First-principles data

Q: What does RPBE on rescaled r2SCAN geometries give for Br interstitial migration in TiSi$_{2}$ (Cmcm) (at rest Br takes a site of Si and pushes that atom out) (remark: not checked against measurements; the lowest interstitial has a host atom off its site, which may take a high barrier to reach; the small cell strains the saddle, raising its energy; one hop wasn't confirmed by a DFT saddle, so a barrier may be higher; a lower path may have been missed; reaching this path from the most stable site may cost more)?
A: The diffusion barrier in the (010) plane without zero-point correction is 1.43 eV and the migration energy E$_{m}$ within the (010) plane including r2SCAN ZPE is 1.43 eV.

Q: What does PBEsol on rescaled r2SCAN geometries give for Ar interstitial migration in ZrSi$_{2}$ (Cmcm) (at rest Ar takes a site of Si and pushes that atom out) (remark: not checked against measurements; the small cell strains the saddle, raising its energy; reaching this path from the most stable site may cost more)?
A: The diffusion barrier in the (010) plane without zero-point correction is 0.79 eV and the migration energy E$_{m}$ within the (010) plane including r2SCAN ZPE is 0.78 eV.